Computed values

Within r²SCAN+SOC, a (100) slab of tetragonal ThAu2Si2 in #139 (8.6 Å film) (remark: doubtful: it includes the strain energy of another functional's geometry) is found to have a specific surface energy of 1.2 J m-2.
orthorhombic Ca4Pd3Zn in #25 was studied in r²SCAN+rVV10, where its atomic volume equals 24 Å3/atom.
cubic PdCuAl2 in #225 was studied in LDA (remark: doubtful: it includes the strain energy of another functional's geometry), where its formation energy equals -0.6 eV atom⁻¹.
Within r²SCAN, a neutral oxygen interstitial defect (O_i) in tetragonal Ta8Zn in #139 (27-atom cell, Zn-rich) is found to have a ΔE_f of -3.9 eV.
Within r²SCAN+SOC, a niobium substitutional on hafnium (NbHf) (6-fold site) in tetragonal Hf3Si2 in #127 (2.78% Nb) is found to have an electronic DOS in a window of about ±0.4 eV centered on the Fermi energy of 0.607 states/eV per atom.
Within PBEsol, a (010)-oriented film of Y2GeAs (about 11 Å thick (on the ordered crystal's own axes)) is found to have a lattice parameter along the a axis of 3.969 angstrom, a unit-cell edge length b of 4.176 angstrom, an average nearest-neighbour interatomic distance of 2.816 angstrom and a geometric thickness (center to center of the outermost atoms) of 8.526 angstrom.
A (100) slab of orthorhombic CuZn2Al in #59 (8.6 Å film) was studied in HISS, where its calculated band gap equals 0.0 eV.
Within HSE06, a (100)-oriented film of BaPtGa3 (about 11 Å thick, with In for the outermost Ga) is found to have an electron work function of 3.6 eV.
A tin substitutional on germanium (SnGe) in chalcopyrite ZnGeP2 (1 in 16) was studied in SevenNet-0+D3(BJ) (machine-learned potential), where its ΔE_sub equals 0.2 eV.
Within LDA, a neutral S vacancy (next to 3 Cd and 1 Hg) in Cd3Hg2ZnS6 in P3m1 (48-atom cell) is found to have a calculated maximum gap around the Fermi energy of 0.489 eV and a calculated energy gap between occupied and unoccupied states of 0.489 eV.
Within rev-vdW-DF2, an iridium substitutional on hafnium (IrHf) in cubic Hf3N4 in #220 (1 in 12) is found to have a net spin magnetisation per cell of 0.950 Bohr magnetons and a highest spin moment of any atom of 0.395 Bohr magnetons.
A lead substitutional on indium (PbIn) in hexagonal Ti4AuInC2 in #187 (1 in 4) was studied in PBEsol, where its electronic DOS in a window of about ±0.4 eV centered on the Fermi energy equals 0.583 states/eV per atom.
Ag substituting for Pd in PbPdO2 in Imma (1 in 8) was studied in PBEsol, where its electronic DOS in a window of about ±0.4 eV centered on the Fermi energy equals 0.208 states/eV per atom.
Within r²SCAN, a (11-20) slab of trigonal In4NP3 in #156 (8.0 Å film) is found to have a specific surface energy of 0.5 J m-2.
Within HSE06, a (101)-oriented film of Mg3Zr4 (about 9 Å thick ({771} on the underlying cubic axes), with Li for the outermost Mg) is found to have an electronic DOS in a window of about ±0.2 eV centered on the Fermi energy of 0.702 states/eV per atom.
tetragonal Ca3PClBr2 in #123 was studied in PET-OMAD-S (machine-learned potential), where its bulk elastic modulus equals 38 GPa.
orthorhombic KLiBr2 in #63 was studied in PET-MAD-S 1.6 (machine-learned potential), where its lowest optical phonon frequency at Γ (imaginary shown as negative) equals -28.79 cm^-1.
Within HSE06, S substituting for P (site 2 of 4) in Ga3Al4P4As3 in R3m (1 in 12) (remark: doubtful) is found to have a net spin magnetisation per cell of 0.500 Bohr magnetons and a highest spin moment of any atom of 0.025 Bohr magnetons.
A cadmium substitutional on silver (CdAg) in cubic Zr3Ag in #223 (1 in 8) was studied in PBEsol, where its electronic DOS in a window of about ±0.4 eV centered on the Fermi energy equals 1.121 states/eV per atom.
Within WC, a (010) slab of orthorhombic Y2PdGe in #38 (5.8 Å film) is found to have an electron work function of 3.1 eV.
Within PBEsol, a (001) slab of monoclinic PtAg2 in #10 (12.3 Å film) is found to have an electronic DOS in a window of about ±0.2 eV centered on the Fermi energy of 0.409 states/eV per atom.
tetragonal SrPdNiSb2 in #129 was studied in PBEsol, where its electronic DOS in a window of about ±0.4 eV centered on the Fermi energy equals 0.543 states/eV per atom.
A neutral silver vacancy (VAg) (next to 6 Ag, 4 Au and 2 Pt) in orthorhombic PtAuAg2 in #25 (32-atom cell) was studied in HSEsol, where its electronic DOS in a window of about ±0.4 eV centered on the Fermi energy equals 0.274 states/eV per atom.
A neutral yttrium vacancy (VY) in rhombohedral Y3In4 in #148 (28-atom cell, Y-rich) was studied in MACE-MPA-0 (machine-learned potential), where its ΔE_f equals 1.5 eV.